Simulation summary

Formula, System, Theory, Remark, Result
a-SiO2 bearing 4.1 Si–CH3 groups per nm², "one impact of a neutral 25 eV Ar atom, incident normally, aimed 0.1 Å from the middle of the widest space between the top atoms, path passing O 1.7 Å below the top at 1.83 Å and O 2.5 Å below the top at 1.53 Å, slab at 0 K", RPBE molecular dynamics, "not checked against measurements; one trajectory, not a mean; a learned potential made the glass", kinetic energy of the scattered Ar 1.95 eV; E_f/E_i of the scattered Ar 7.8 %
reconstructed F-terminated amorphous Al2O3, "one impact of a neutral 50 eV Ar atom, along the surface normal, aimed 0.1 Å off the outermost atom (F), line of flight 0.07 Å from F located 1.3 Å above the top and 0.98 Å from Al at the top, substrate at 0 K", r2SCAN molecular dynamics, "not checked against measurements; one trajectory, not a mean; a learned potential made the glass", kinetic energy of the scattered Ar 1.06 eV; E_f/E_i of the scattered Ar 2.1 %; θ_out of reflected Ar w.r.t. the surface normal 29 deg; scattering angle of reflected Ar relative to the incident direction 151 deg